First-principles data

With r2SCAN on PBEsol geometries, we obtain for C atoms randomly occupying interstitial sites in nickel monoaluminide (NiAl) (Pm-3m, #221) (6.1 per 100 lattice sites, begun on the site that a learned potential chose) (remark: the interstitials may not be on their most stable site; many interstitials left their starting site) a change in energy per interstitial (if begun instead on the site that a DFT search chose) of 0.02 eV.